Simulation summary

MgSiAsP (space group I2<sub>1</sub>2<sub>1</sub>2<sub>1</sub>) was studied in DFT-PBEsol, where its bulk modulus equals 68 GPa.